First-principles data

An O atom (neighbours Ga at 1.83 Å (which has 4 O), Zn at 1.83 Å (3 O), Zn at 1.94 Å (4 O); 2.72 Å from the defect) at an O vacancy holding one H (charge -1; as H on metal; the missing O was bonded to 1 In, 1 Ga and 2 Zn; nearest metals Ga at 1.9 Å, Zn at 2.4 Å, Zn at 2.5 Å, In at 2.9 Å and Ga at 3.4 Å) in melt-quenched amorphous InGaZnO4 (quench rate 270 K/ps) was studied in r²SCAN ΔSCF (remark: not checked against measurements; a learned potential made the glass; it may ionize in a larger cell; metals trap two of the electrons, and in HSE06 such forms are almost never as stable as charge +1; without the cell's charged background, about 0.2 eV higher per unit of positive charge), where its XPS chemical shift ΔE_b of the O 1s level relative to its mean in the defect-free film equals 0.46 eV.

An O atom (in C8H21HfN2O2; bonded to H and C; accepting 2 H bonds from O, donating an H bond to O) of the adsorbed product of the step O-Hf(NEtMe)3* + glycol → O-Hf(NEtMe)2(OCH2CH2OH)* + HNEtMe (earlier: Hf(NEtMe)4 binds at O-H and loses NEtMe as HNEtMe) on α-cristobalite SiO2(101) with 4.9 single silanols per nm² (coverage 0.61 per nm²) was studied in HSE06 ΔSCF on r²SCAN+rVV10 geometries (remark: not checked against measurements; the product may have lower forms), where its core-level O 1s binding-energy shift (relative to O bonded to H and C in gaseous glycol, the mean over its unlike such atoms) equals 0.20 eV.

Within RPBE ΔSCF on r²SCAN+rVV10 geometries, an O atom (bonded to S) of intact adsorbed SOCl2 on (111)-oriented CoSi2 with a bare surface ending in the atomic planes Si, Co, Si (adsorption density 0.91 nm⁻²) (remark: not checked against measurements; at best metastable, as a reacted form is lower) is found to have a ΔBE(O 1s) vs. O bonded to S in SOCl2(g) (adsorbate-free surface work function Φ added) of -3.33 eV.

Within LAK ΔSCF on r²SCAN geometries, an O atom (neighbours In at 2.08 Å (which has 4 O), In at 2.20 Å (5 O), In at 2.22 Å (5 O), In at 2.23 Å (5 O); 2.3 Å from the defect) at an O vacancy (charge 0; the missing O was bonded to 3 In; nearest metals In at 1.7 Å, In at 1.9 Å, In at 2.3 Å, In at 3.1 Å and Ga at 3.3 Å) in amorphous In-Ga-Zn oxide (In:Ga:Zn = 2:1:1) (remark: not checked against measurements; a learned potential made the glass) is found to have a XPS chemical shift ΔE_b of the O 1s level relative to its mean in the defect-free film of -0.13 eV.